Simulation summary

TcTeS (space group F$\bar{4}$3m); r2SCAN; L* value 71; a* coordinate in CIELAB color space 5; b* value -5; CIELAB chroma 7
ScRhGa (space group Pnma); r2SCAN; L* value 77; a* coordinate in CIELAB color space 1; b* value 0.00; CIELAB chroma 1
Ti$_{2}$V$_{5}$Mo$_{4}$ (space group C2/m); r2SCAN; L* value 82; a* coordinate in CIELAB color space 0.00; b* value 4; CIELAB chroma 4
Ba4CuZn (space group P4/mmm); r²SCAN+rVV10; L* value 74; a* coordinate in CIELAB color space 2; b* value 5; CIELAB chroma 6